{"formula": "bare m-HfO2(001) surface", "case": "surface Hf atom (bonded to 4 O, and to 2 O of the adsorbate; 0.8 Å below the adsorbate-free surface's top heavy atom) beside reacted H2O2 (split into HO2 (on Hf) and H (on O)), adsorbed at a surface density of 0.95 × 10¹⁴ per cm²", "xc": "HSE06 ΔSCF on r2SCAN+rVV10 geometries", "remark": "its lab check passed, but had no case like this; the surface is metastable, as it has a lower form; its calibration, in a metal, may not carry over; other products may be lower; less sure for a transition metal in a compound", "core-level Hf 4f7/2 binding energy (from the vacuum level of the adsorbate-free surface, calibrated to one measured line) [eV]": 21.99}